Within LAK on r²SCAN geometries, an In atom (neighbours O at 2.16, 2.19, 2.20, 2.21 and 2.25 Å; H at 1.81 Å; nearest metal In at 3.24 Å; 1.81 Å from the defect) at interstitial H (charge -1; as H on metal; nearest metals In at 1.8 Å, In at 2.1 Å, In at 3.1 Å, In at 3.5 Å and In at 3.7 Å) in a-In-Ga-O (cation ratio In:Ga = 3:1) (remark: such values missed their lab check, which had only other elements; a learned potential made the glass; usually not the lowest form at this charge; the sign means little, as η is near 1) is found to have a quadrupole coupling C_Q of ¹¹⁵In of -204 MHz and a field-gradient asymmetry η of 0.95.

Within optB88-vdW//rev-vdW-DF2, a (213)-oriented surface of tantalum trialuminide (Al3Ta) in I4/mmm (outer planes as cut: Al/Al/Al/Ta at depths of 0.0/0.4/0.7/1.1 Å, axes: 3.8 × 3.8 × 8.6 Å) (remark: not checked against measurements) is found to have a surface energy (at mid-range chemical potentials) of 1.79 J/m2.

Within r²SCAN+rVV10, fluorinated α-Al2O3(0001) with 15.3 μ-F per nm², after adsorbing 4.4 HF/nm² (surface area of 1.37 nm² per cell) (remark: a rebuilt layer, which a real surface needn't reach; from a provisional projection) is found to have a mean F-H ICOHP (added F bonded to 1 H) of -8.73 eV and a mean F-H bond order ICOBI (added F bonded to 1 H) of 0.59.

Within DFT-HSE06, interstitial H near the a-HfO2/a-In3GaZn2O8 interface (site in a-HfO2 at 0.1 Å from interface no. 2, bound to 1 O in the +1 state and to 1 Hf plus 1 In in the -1 state) (remark: one site in one model) is found to have a net spin moment (charge state +1) of 0.00 μB, a length of the H atom's shortest bond, to O (charge state +1) of 0.961 Å and an intrinsic atomic orbital (IAO) charge of the H atom (charge state +1) of 0.39 e.

carborundum (SiC) in P63mc (4H structure, (0001)[2-1-10] shear strain applied, other strain components free to relax) was studied in DFT-r2SCAN, where its true shear stress (at 21% shear strain) equals 29.8 GPa, its true shear stress (at 24.5% shear strain) equals 32.6 GPa, its true shear stress (at 28% shear strain) equals 34.5 GPa, its true shear stress (at 31.5% shear strain) equals 35.3 GPa, its true shear stress (at 33.2% shear strain) equals 35.3 GPa and its true shear stress (at 34.1% shear strain) equals 35.2 GPa.

AlMeCl2 adsorbed on bare C54-TiSi2(001) (associative (non-dissociative) adsorption at 0.64 nm⁻²) was studied in r²SCAN+rVV10 (remark: the thin slab distorts; the surface is metastable, as it has a lower form; at best metastable, as a reacted form is lower in r2SCAN+rVV10), where its shortest bond from adsorbate Cl to surface Ti equals 2.53 Å, its shortest bond from adsorbate Al to surface Si equals 2.43 Å, its largest change in Al-Cl bond length on adsorption equals 0.201 Å, its largest change in Al-C bond length on adsorption equals 0.020 Å and its largest change in C-H bond length on adsorption equals 0.004 Å.

the gas-phase dissociation Ge(iPr)Cl3⁺ → Ge(iPr)Cl2 + Cl⁺ was studied in ωB97M-V//ωB97X-D3(BJ) (remark: not checked against measurements), where its dissociation energy at 0 K equals 7.27 eV.

the transition state for diffusion of O into the Si-terminated tetragonal WSi2(112) surface (between the most favorable site in the first 2.15 Å below the surface and the most favorable one 2.15–4.3 Å down, 1.2 O atoms/nm²) was studied in rev-vdW-DF2, where its vibrational frequency of O in the fixed host (lower of two modes across the path) equals 426 cm⁻¹ and its vibrational frequency of O in the fixed host (higher of two modes across the path) equals 623 cm⁻¹.

Within DFT-r2SCAN, a nearest-neighbor H_i–Al_Si pair in beta-trisilicon tetranitride in P63/m (in the q = 0 charge state) (remark: such values missed their lab check) is found to have an initial-state N 1s binding-energy shift from the perfect crystal (one atom 2.7 Å from the defect's centre) of -0.85 eV, an initial-state N 1s binding-energy shift from the perfect crystal (one atom 2.9 Å from the defect's centre) of 0.20 eV, an initial-state N 1s binding-energy shift from the perfect crystal (one atom 3.3 Å from the defect's centre) of 0.20 eV, an initial-state Si 2p binding-energy shift from the perfect crystal (mean over 2 atoms 3.3 Å from the defect's centre) of 0.22 eV, an initial-state Si 2p binding-energy shift from the perfect crystal (one atom 3.6 Å from the defect's centre) of -0.27 eV and an initial-state Si 2p binding-energy shift from the perfect crystal (one atom 3.7 Å from the defect's centre) of -0.29 eV.

Within PBEsol on rescaled r²SCAN geometries, a freestanding 1.07-nm-thick (0001)-oriented thin film of elemental ruthenium (Ru) in P63/mmc (5 ML thick) (remark: not checked against measurements) is found to have an excess energy over the bulk crystal (0 K) of 0.479 eV/atom and an excess energy per nominal surface area (0 K) of 3.05 J/m².

the splitting of Ga(OH)2⁺ in vacuum into neutral Ga(OH) and the OH cation was studied in ωB97M-V//ωB97X-D3(BJ) (remark: not checked against measurements), where its dissociation energy at 0 K equals 7.26 eV.

Within DD-PBE0 + transition-state theory with r²SCAN prefactors, H_O (one H on an O site) in amorphous In-Ga-Zn oxide with In:Ga:Zn = 4:1:1 (per-site values, averaged) (remark: a learned potential made the glass; not checked against measurements; in r2SCAN it would probably ionise first at some sites) is found to have a log10 of the lowest-barrier hop's rate per second (charge +1, H moves among the metals, at 100 °C) of -8.1, a log10 of the lowest-barrier hop's rate per second (charge +1, H moves among the metals, at 250 °C) of -1.9 and a log10 of the lowest-barrier hop's rate per second (charge +1, H moves among the metals, at 400 °C) of 1.5.

Within a collision-limit estimate on PBE0-D3(BJ), the gas-phase reaction Nb(NtBu)I3 → Nb(NtBu)I2 + I (remark: not checked against measurements) is found to have a log10 of an upper bound on the high-pressure rate constant in s⁻¹ (200 °C) of -15.4, a log10 of an upper bound on the high-pressure rate constant in s⁻¹ (300 °C) of -9.5 and a log10 of an upper bound on the high-pressure rate constant in s⁻¹ (400 °C) of -5.3.

Within r²SCAN with HSE06 band edges + a polaron self-interaction correction, Zr_Pb in tetragonal lead(II) titanate (remark: less sure for a partly filled d or f shell; the host's gap is unsure) is found to have a transition level above valence band (+2/+1) of 2.80 eV and a transition level below conduction band (+2/+1) of 0.26 eV.

The 12 O atoms (those within 4 Å of the defect) at an O vacancy holding one H (charge +1; as H on metal; the missing O was bonded to 1 Ga and 2 Zn; nearest metals Ga at 1.9 Å, Zn at 2.0 Å, Zn at 2.6 Å, Zn at 2.8 Å and Zn at 2.9 Å) in amorphous Ga-Zn oxide (Ga:Zn = 1:5) was studied in DFT-r2SCAN (remark: not checked against measurements; a learned potential made the glass; includes a lasting rearrangement of the glass; without the cell's charged background, about 0.2 eV higher per unit of positive charge), where its mean initial-state O 1s binding-energy shift (relative to the same atoms without the defect) equals 0.22 eV.

Within ωB97M-V with measured sublimation enthalpies and rev-vdW-DF2's formation energy of the solid, the reaction TiCpCl3(g) + 5/2 [AlI3]2(g) + 15/2 H2(g) → Al3Ti(s) + AlCp(g) + AlCl3(g) + 15 HI(g) (remark: this method missed its lab check) is found to have a reaction enthalpy at 298 K of 16.43 eV.